Compound & Symmetry & System & Method & Mean outward shift of the defect site's first shell of neighbours [Å] & Largest shift of a host atom [Å] \\
\hline
BaPd$_{6}$Si$_{4}$ & P$\bar{6}$m2, no. 187 & neutral $\mathrm{Vac_{Pd}}$ (11-fold site), simulation box of 33 atoms & r²SCAN & -0.017 & 0.098 \\
Ga$_{3}$Al$_{4}$P$_{6}$As & Cm, no. 8 & neutral $\mathrm{P_{Ga}}$ (site 2 of 3), simulation box of 28 atoms & r²SCAN & 0.050 & 0.110 \\
Mn$_{2}$RhSe$_{4}$ & P1, no. 1 & neutral $\mathrm{Vac_{Se}}$ (next to 4 Mn and 1 Rh), simulation box of 35 atoms & r²SCAN & 0.202 & 0.245 \\
CdHg$_{5}$SeTe$_{5}$ & P1, no. 1 & neutral $\mathrm{Vac_{Te}}$ (site 1 of 5), simulation box of 24 atoms & GGA-PBEsol & -0.293 & 2.814 \\
K8Na3Tl13 & R-3m & neutral Na-on-Tl antisite (next to 5 K, 1 Na and 6 Tl), 24-atom cell & r²SCAN & 0.077 & 0.159 \\
Li$_{4}$Sr$_{3}$Si$_{2}$N$_{6}$ & C2/m, no. 12 & neutral $\mathrm{Vac_{Si}}$, simulation box of 45 atoms & r²SCAN & 0.259 & 0.311 \\
SrRhGe2Si & I4mm & neutral Rh vacancy, 45-atom cell & r²SCAN & 0.083 & 0.383 \\
V3Sn & P4/mmm & neutral V vacancy (site 1 of 2), 32-atom cell & r²SCAN & -0.064 & 0.155 \\
BaSe$_{2}$O$_{5}$ & C2/c, no. 15 & neutral $\mathrm{Vac_{O}}$ (site 3 of 3), simulation box of 32 atoms & r2SCAN+D3(BJ) & -0.512 & 0.529 \\
ZrPt$_{5}$Zn$_{4}$ & P4/mmm, no. 123 & neutral $\mathrm{Vac_{Zn}}$ (site 1 of 2), simulation box of 40 atoms & r²SCAN & -0.042 & 0.152 \\
Ti$_{3}$VTe$_{6}$ & R$\bar{3}$, no. 148 & neutral vanadium on the Ti site (6-fold site), simulation box of 30 atoms & r²SCAN & -0.005 & 0.042 \\
TiCuAl & P$\bar{6}$m2, no. 187 & neutral $\mathrm{Vac_{Ti}}$, simulation box of 36 atoms & r²SCAN & 0.026 & 0.274 \\
CdZn2Te3 & C2221 & neutral Zn vacancy (site 2 of 2), 24-atom cell & r²SCAN & -0.096 & 0.125 \\
Sn$_{3}$Te$_{4}$ & R$\bar{3}$m, no. 166 & neutral $\mathrm{Te_{Sn}}$ (site 2 of 2), simulation box of 28 atoms & r2SCAN+rVV10 & 0.007 & 0.066 \\
β-KP$_{2}$BiSe$_{6}$ & - & neutral $\mathrm{Bi_{Se}}$ (site 5 of 6), simulation box of 40 atoms & HSE & -0.010 & 0.577 \\
AgCuNiSn & R$\bar{3}$m, no. 166 & neutral $\mathrm{Vac_{Sn}}$ (next to 6 Cu and 2 Ni), simulation box of 32 atoms & r²SCAN & -0.394 & 2.652 \\